{"compound": "Ca2Al2SiO7", "space_group": "P21", "method": "r²SCAN", "magnetic moment per atom [μB/atom]": 0.0}
{"compound": "GdAl2Si2", "space_group": "P-3m1", "method": "PBE", "magnetic moment per atom [μB/atom]": 1.4}